Computed values

When a neutral oxygen self-interstitial in low cristobalite (silica) (simulation box of 24 atoms) is calculated with DFT (r2SCAN), the computed width of the largest electronic gap close to E<sub>F</sub> is 5.130 eV and the computed energy of the lowest unoccupied state relative to the highest occupied state is 5.130 eV. Experiment gives undoped SiO2 (amorphous) a band gap of 8.9 eV (approximate).

We ran DFT (r2SCAN) on substitutional aluminum on the germanium site in Ti<sub>3</sub>VSi<sub>2</sub>Ge<sub>2</sub> (Pmmm, no. 47) (12.5% Al-doped, at a (001) biaxial strain of -1.6% (ordered structure's axes)) and found that its density of states N(E) averaged over approximately E<sub>F</sub> ± 0.4 eV is 0.600 states/eV per atom.

We ran DFT (PBE) on hexagonal sodium phosphide (0001) (P6<sub>3</sub>/mmc, no. 194) (4.4 Å thick film) and found that its conduction band minimum below the vacuum level is 2.14 eV.

When AlBSb<sub>2</sub> (R3m, no. 160) is calculated with DFT (PBEsol), the mean atomic volume is 23.4 Å³/atom.

When TaW (010) (Cmmm, no. 65) (13.7 Å thick film) is calculated with DFT (PBE) (remark: doubtful: it includes the strain energy of another functional's geometry), the surface energy γ is 2.77 J/m².

We ran DFT (r2SCAN) on orthorhombic TaNi<sub>3</sub> (100) (6.4 Å thick film) and found that its density of states N(E) averaged over approximately E<sub>F</sub> ± 0.2 eV is 0.440 states/eV per atom.

We ran DFT (LDA) on the (11-20) surface of L11 CoPt (R-3m) (8.0 Å film) and found that its density of states N(E) averaged over approximately E<sub>F</sub> ± 0.2 eV is 1.358 states/eV per atom, its near-E<sub>F</sub> spin polarization is -62.89 % and its highest spin magnetic moment among all atomic sites is 1.995 μB.

We ran optB88-vdW on ordered GeS<sub>0.2</sub>Se<sub>0.4</sub>Te<sub>0.4</sub> (010) (Cm, no. 8) (4.0 Å thick film) and found that its E<sub>vac</sub> − E<sub>VBM</sub> is 5.22 eV.

When Ir substituting for Pt (next to 3 Co and 9 Pt) in CoPt3Cu2 (P3m1) (8.33% Ir) is calculated with DFT (PBEsol), the unit-cell edge length a is 2.676 Å, the c is 12.84 Å, the ⟨d<sub>NN</sub>⟩ (dopant site, 12-fold coordination) is 2.680 Å and the relative change in volume per atom is -0.390 %.

We ran PW91 on rock-salt indium nitride (Fm-3m, no. 225) (remark: doubtful) and found that its longitudinal sound velocity v<sub>l</sub> (polycrystalline) is 5.902 km s⁻¹, its aggregate shear-wave velocity V<sub>S</sub> is 3.373 km s⁻¹ and its elastic Debye temperature θ<sub>D</sub> is 475.2 K. As measured, InN (P63mc) has a Debye temperature of 674 K (300 K).

We ran DFT (PBE) on YInN<sub>2</sub> (110) (P4/mmm, no. 123) (4.8 Å thick film) and found that its E<sub>vac</sub> − E<sub>F</sub> is 3.56 eV.

We ran MACE-MPA-0 (machine-learned potential) on C substituting for N (next to 4 Sc and 2 Y) in YScN2 (P4/mmm) (1 in 16) and found that its substitutional energy is 3.24 eV.

When neutral tin on the selenium site in 1T-tin diselenide (P-3m1, no. 164) (27-site supercell, μ_Se at the Se-rich limit) is calculated with PBE+D3(BJ), the formation energy E<sub>f</sub> is 2.53 eV.

When zinc-blende FeN (F-43m) is calculated with RPBE, the density of states N(E) averaged over approximately E<sub>F</sub> ± 0.2 eV is 0.620 states/eV per atom and the mean magnitude of the group velocity on the Fermi surface is 3.776 10⁵ m/s.

When a nanosheet of GST124 (R3m, no. 160) (2 monolayers) is calculated with r2SCAN+rVV10, the mean NN distance is 2.962 Å, the thickness t measured between outermost atomic centres is 25.15 Å and the mean layer spacing is 14.12 Å.

We ran DFT (r2SCAN) on the (11-20) surface of KLuS2 (R-3m) (8.0 Å film) and found that its mean NN distance is 2.721 Å, its geometric slab thickness excluding atomic radii is 6.459 Å and its shortest interatomic distance is 2.527 Å.